DFT results

| formula | symmetry | method | r2SCAN electron mean free path at 300 K [nm] |
|---|---|---|---|
| ScPd6In8 | R-3 | phonons alone in r2SCAN, at 300 K | 14.2 |
| Hf2NbC3 | P-3m1, no. 164 | phonons alone in r2SCAN, at 300 K | 5.6 |
| IrTe2 | P-3m1 | phonons alone in r2SCAN, at 300 K | 3.7 |
| Y8As3S4 | C2/m, no. 12 | phonons alone in r2SCAN, at 300 K | 7.6 |
| Mo3Al2Si4 | C2 | phonons alone in r2SCAN, at 300 K | 4.9 |
| In3Se4 | R-3m, no. 166 | phonons alone in r2SCAN, at 300 K | 5.1 |
| Zr3Rh3Ga | Cmcm | phonons alone in r2SCAN, at 300 K | 3.0 |
| PdPtSi2 | P21/m | phonons alone in r2SCAN, at 300 K | 9.0 |
| Pr2Ir3Si5 | Ibam, no. 72 | phonons alone in r2SCAN, at 300 K | 3.9 |
| cubic perovskite BaNbO3 | Pm-3m, no. 221 | phonons alone in r2SCAN, at 300 K | 16.0 |
| L21 YAu2In | - | phonons alone in r2SCAN, at 300 K | 5.9 |
| Sc8ZrN6 | R-3 | phonons alone in r2SCAN, at 300 K | 8.7 |